Calculated properties

In₃Ga₃N₅As (Cm), point defect O_N (site 4 of 5), 1 in 15
functional: DFT-LDA
remark: doubtful: it includes the strain energy of another functional's geometry
substitutional energy: -2.2 eV

ordered PbS₀.₂₅Se₀.₇₅ (Cmmm), point defect Te_Se (site 1 of 2), 1 in 12
functional: MACE-MPA-0 (machine-learned potential)
substitutional energy: 0.5 eV

ordered W₀.₂₅Mo₀.₇₅Se₂ (P6̄m2), point defect Sc_W, 1 in 4
functional: DFT-LDA
remark: doubtful: it includes the strain energy of another functional's geometry
substitutional energy: -0.6 eV

ScInGe2O7 (C2), Y substituting for Sc, 1 in 4
functional: SOGGA
remark: doubtful: it includes the strain energy of another functional's geometry
substitutional energy: -0.4 eV

LaPt₆Ge₃Si (P6̄m2), point defect Ni_Pt (11-fold site), 1 in 18
functional: MACE-MPA-0 (machine-learned potential)
substitutional energy: 0.3 eV

yttrium tetraboride (YB₄) (P4/mbm), point defect Bi_Y, 1 in 8
functional: PET-OMat-S (machine-learned potential)
substitutional energy: 5.5 eV

beta-Y2Si2O7 (C2/m), Pb substituting for Si, 1 in 6
functional: r2SCAN+rVV10
substitutional energy: 8.2 eV

1T-palladium ditelluride, point defect Re_Pd, 1 in 9
functional: TM
remark: doubtful: it includes the strain energy of another functional's geometry
substitutional energy: 1.9 eV

TiMo3Si2C6 (P3m1), Nb substituting for Ti, 1 in 4
functional: DFT-LDA
remark: doubtful: it includes the strain energy of another functional's geometry
substitutional energy: 0.9 eV

rock-salt tin telluride, point defect Ge_Te, 1 in 16
functional: PET-OMAD-S (machine-learned potential)
substitutional energy: 1.3 eV

Pd₄BiSe (C2/m), point defect Pt_Pd (next to 1 Bi, 7 Pd and 3 Se), 1 in 16
functional: MS-PBEl
remark: doubtful: it includes the strain energy of another functional's geometry
substitutional energy: 0.5 eV

stannite-type Cu₂HgSnTe₄, point defect Mo_Cu, 1 in 8
functional: MACE-MPA-0 (machine-learned potential)
substitutional energy: 2.0 eV

Hf₆Zr₂N (Fm3̄m), point defect Mo_Hf, 1 in 24
functional: r2SCAN meta-GGA
substitutional energy: 1.1 eV

MnCo2Al (Fm-3m), As substituting for Al, 1 in 8
functional: r2SCAN+rVV10
remark: doubtful: it includes the strain energy of another functional's geometry
substitutional energy: -0.1 eV

h-yttrium indium oxide, point defect Ru_In, 1 in 6
functional: SevenNet-0 (machine-learned potential)
substitutional energy: 2.9 eV

Pd₆AgSb (P4/mmm), point defect Cd_Ag, 1 in 4
functional: DFT-LDA
remark: doubtful: it includes the strain energy of another functional's geometry
substitutional energy: -1.0 eV

Cs₂Mn₃Se₄ (Ibam), point defect Bi_Mn (site 1 of 2), 1 in 12
functional: vdW-DF2
remark: not the ground state; doubtful: it includes the strain energy of another functional's geometry
substitutional energy: 1.2 eV

K₃TaSe₂Po₂ (Fmm2), point defect Hf_Ta, 1 in 4
functional: DFT (PBEsol)
substitutional energy: -0.5 eV

Mg₅Pd₄Ni (P4/mmm), point defect Pt_Pd (next to 8 Mg, 1 Ni and 5 Pd), 1 in 16
functional: DFT-LDA
remark: doubtful: it includes the strain energy of another functional's geometry
substitutional energy: -0.3 eV

ordered Sc₀.₇₅In₀.₂₅N (I4/mmm), point defect Sn_In, 1 in 4
functional: PET-OMat-S (machine-learned potential)
substitutional energy: 0.3 eV

kesterite CZTS, point defect Pb_Zn, 1 in 4
functional: BEEF-vdW
remark: doubtful: it includes the strain energy of another functional's geometry
substitutional energy: 1.5 eV

CaY₂Al₉ (R3̄m), point defect Hf_Ca, 1 in 4
functional: DFT (PBEsol)
substitutional energy: 1.2 eV

D019 MoIr₃, point defect Sr_Mo, 1 in 6
functional: rMS-RPBEl
substitutional energy: 4.0 eV

Ba₂NiP (R3m), point defect La_Ba (site 2 of 2), 1 in 14
functional: N12
remark: doubtful: it includes the strain energy of another functional's geometry
substitutional energy: -0.6 eV